First-principles data

r2SCAN+D4 predicts that CdCl2-type CdBr2 (R-3m) has a calculated monolayer Eg,dir − Eg of 0.00 eV, a monolayer ionization potential of 7.61 eV, a vacuum potential step across an isolated monolayer of 0.00 eV, a calculated ΔEg (free-standing 1L − bulk) of 0.53 eV and a 2D magnetization M2D of a freestanding layer of 0 μB per nm².
r2SCAN meta-GGA gives zinc hexathiohypodiphosphate (Zn2P2S6) (No. 2) a calculated monolayer Eg,dir − Eg of 0.40 eV, a monolayer ionization potential of 6.44 eV, a vacuum potential step across an isolated monolayer of 0.00 eV, a calculated ΔEg (free-standing 1L − bulk) of 0.10 eV and a 2D magnetization M2D of a freestanding layer of 0 μB per nm².
r2SCAN+rVV10 gives TaNSe (R-3m) a calculated monolayer Eg,dir − Eg of 0.13 eV, a monolayer ionization potential of 5.48 eV, a vacuum potential step across an isolated monolayer of 0.00 eV, a calculated ΔEg (free-standing 1L − bulk) of 0.09 eV and a 2D magnetization M2D of a freestanding layer of 0 μB per nm².
r2SCAN+rVV10 predicts that rhombohedral yttrium oxide chloride has a calculated monolayer Eg,dir − Eg of 0.34 eV, a monolayer ionization potential of 8.32 eV, a vacuum potential step across an isolated monolayer of 0.00 eV, a calculated ΔEg (free-standing 1L − bulk) of 0.11 eV and a 2D magnetization M2D of a freestanding layer of 0 μB per nm².
r2SCAN+rVV10 gives monoamminelithium chloride (Li(NH3)Cl) (No. 4) a calculated monolayer Eg,dir − Eg of 0.00 eV, a vacuum potential step across an isolated monolayer of 0.00 eV, a calculated ΔEg (free-standing 1L − bulk) of -0.22 eV, a 2D magnetization M2D of a freestanding layer of 0 μB per nm² and an exfoliation energy of 19.0 meV/Å².
r2SCAN+rVV10 gives Pb3Bi2Sn3S9 (R3m) a calculated monolayer Eg,dir − Eg of 0.01 eV, a monolayer ionization potential of 5.58 eV, a vacuum potential step across an isolated monolayer of 0.01 eV, a calculated ΔEg (free-standing 1L − bulk) of 0.04 eV and a 2D magnetization M2D of a freestanding layer of 0 μB per nm².
r2SCAN+D4 predicts that As2Te (No. 13) has a calculated monolayer Eg,dir − Eg of 0.18 eV, a monolayer ionization potential of 5.11 eV, a vacuum potential step across an isolated monolayer of 0.00 eV, a calculated ΔEg (free-standing 1L − bulk) of 1.18 eV and a 2D magnetization M2D of a freestanding layer of 0 μB per nm².
r2SCAN+rVV10 predicts that BeHCl (No. 14) has a calculated monolayer Eg,dir − Eg of 0.00 eV, a monolayer ionization potential of 7.79 eV, a vacuum potential step across an isolated monolayer of 0.00 eV, a calculated ΔEg (free-standing 1L − bulk) of 0.12 eV and a 2D magnetization M2D of a freestanding layer of 0 μB per nm².
r2SCAN+rVV10 predicts that LiCu2TaTe4 (lithium copper tantalum telluride) (No. 111) has a calculated monolayer Eg,dir − Eg of 0.04 eV, a monolayer ionization potential of 4.98 eV, a vacuum potential step across an isolated monolayer of 0.00 eV, a calculated ΔEg (free-standing 1L − bulk) of 0.41 eV and a 2D magnetization M2D of a freestanding layer of 0 μB per nm².
optB86b-vdW predicts that 1T-SnSe2 (P-3m1) has a calculated monolayer Eg,dir − Eg of 0.35 eV, a monolayer ionization potential of 6.11 eV, a vacuum potential step across an isolated monolayer of 0.00 eV, a calculated ΔEg (free-standing 1L − bulk) of 0.37 eV and a 2D magnetization M2D of a freestanding layer of 0 μB per nm².
r2SCAN+rVV10 predicts that B2C13N2 (No. 7) has a calculated monolayer Eg,dir − Eg of 0.00 eV, a monolayer ionization potential of 4.21 eV, a vacuum potential step across an isolated monolayer of 0.00 eV, a calculated ΔEg (free-standing 1L − bulk) of 0.03 eV and a 2D magnetization M2D of a freestanding layer of 0 μB per nm².
r2SCAN+rVV10 predicts that BC2N (No. 6) has a calculated monolayer Eg,dir − Eg of 0.00 eV, a monolayer ionization potential of 4.97 eV, a vacuum potential step across an isolated monolayer of 0.00 eV, a calculated ΔEg (free-standing 1L − bulk) of 0.87 eV and a 2D magnetization M2D of a freestanding layer of 0 μB per nm².
rev-vdW-DF2 gives NaHCl2 (No. 194) a calculated monolayer Eg,dir − Eg of 0.00 eV, a monolayer ionization potential of 8.22 eV, a vacuum potential step across an isolated monolayer of 0.00 eV, a calculated ΔEg (free-standing 1L − bulk) of 0.39 eV and a 2D magnetization M2D of a freestanding layer of 0 μB per nm².
r2SCAN+rVV10 gives MgBeH3F7 (P3) a calculated monolayer Eg,dir − Eg of 0.00 eV, a monolayer ionization potential of 9.72 eV, a vacuum potential step across an isolated monolayer of 1.09 eV, a calculated ΔEg (free-standing 1L − bulk) of 0.19 eV and a 2D magnetization M2D of a freestanding layer of 0 μB per nm².
r2SCAN+rVV10 predicts that thallium monofluoride (TlF) (No. 129) has a calculated monolayer Eg,dir − Eg of 0.05 eV, a monolayer ionization potential of 6.11 eV, a vacuum potential step across an isolated monolayer of 0.00 eV, a calculated ΔEg (free-standing 1L − bulk) of 0.89 eV and a 2D magnetization M2D of a freestanding layer of 0 μB per nm².
r2SCAN+rVV10 predicts that NbTeSCl2 (No. 8) has a calculated monolayer Eg,dir − Eg of 0.00 eV, a monolayer ionization potential of 5.48 eV, a vacuum potential step across an isolated monolayer of 0.72 eV, a calculated ΔEg (free-standing 1L − bulk) of 0.42 eV and a 2D magnetization M2D of a freestanding layer of 0 μB per nm².